Zn substituting for Ag (site 4 of 7) in Pd3Ag13 [Amm2] (1 in 26) was studied in HSE06, where its density of states within about 0.4 eV of the Fermi level equals 0.221 states/eV per atom. Within r²SCAN, an Au_Sn⁰ center (site 2 of 3) in AuCu5Sn3Bi3 [P3m1] (cell size N_atoms = 36) is found to have a density of states within about 0.4 eV of the Fermi level of 0.365 states/eV per atom. Within r²SCAN, Al2SbAs [Cmmm] is found to have a volume of 27.3 Å³/atom. TaTi2Cr3P3 [Amm2] was studied in r²SCAN, where its density of states within about 0.4 eV of the Fermi level equals 0.347 states/eV per atom, its shear modulus (Hill average) equals 145.5 GPa, its Young's modulus (Hill average) equals 361.0 GPa, its energy of mixing from TaCrP and TiCrP in the P-62m structure equals -31.30 meV/atom, its Poisson's ratio (Hill average) equals 0.241 and its longitudinal speed of sound in a polycrystal equals 7.495 km/s.